Computed values

Q: What does r²SCAN give for amorphous InGaZnO4 (quenching rate = 3 K/ps) with one O atom replaced by F (in place of an O atom that had three In nearest neighbors at 2.06, 2.09 and 2.10 Å) (remark: a learned potential made the glass; not checked against measurements; one site in one model; in a larger cell the conduction band may take its electrons)?
A: The transition level (-/+) below Ec is -0.53 eV.

Task: estimate the PBEsol ΔSCF on r2SCAN+rVV10 geometries result for a C atom (in C12H33HfN4; bonded to 2 H, N and C; C-N 1.45 Å, C-C 1.53 Å; one of 3 alike) of reacted Hf(NEtMe)4 (turned into C12H33HfN4 (with H from the slab, on O)) on OH-terminated α-quartz SiO2(0001) with 9.7 OH nm⁻² as geminal silanols (θ = 0.70 nm⁻²) (remark: not checked against measurements; other products may be lower).
Answer: C 1s CLS relative to C bonded to 2 H, one N and one C in an isolated Hf(NEtMe)4 molecule -0.20 eV

Q: What does r2SCAN+rVV10 give for the etch step *Hf + *OH + HBr(g) → *Hf-Br + H2O(g) (HBr turning OH into H2O) on amorphous HfO2 with 6.7 OH per nm² (1.19 nm² cell) (remark: not checked against measurements; one patch of a glass that a learned potential made)?
A: The adsorption energy before reaction (negative if bound) is -0.54 eV, the overall reaction energy, separated reactants to separated products is -0.63 eV, the energy of reaction at the most favorable site found, from isolated reactants to desorbed products is -0.74 eV, the reaction energy with products still adsorbed, relative to the separated reactants is -1.29 eV and the desorption energy (E_des) of the gas-phase product is 0.66 eV.

Q: What does transition-state theory on r2SCAN+rVV10 give for a lone Ni atom adsorbed on H-covered Si(100)-2×1 (two H per dimer, one on each Si atom) (remark: this method missed its lab check on barriers; the search for paths was incomplete; the adatom is metastable, as it's lower once it enters or rearranges the surface; it lies within the top layers, so is no ordinary adatom)?
A: The Γ_hop per path in the second easiest direction at 25 °C is 1.4e-15 s⁻¹, the Γ_hop per path in the second easiest direction at 100 °C is 5e-10 s⁻¹, the Γ_hop per path in the second easiest direction at 250 °C is 0.0011 s⁻¹ and the Γ_hop per path in the second easiest direction at 400 °C is 3.6 s⁻¹.

Task: estimate the r²SCAN result for interstitial F in Ru (space group P63/mmc) (remark: not checked against measurements).
Answer: relative formation energy of F (most stable site = 0) 1.27 eV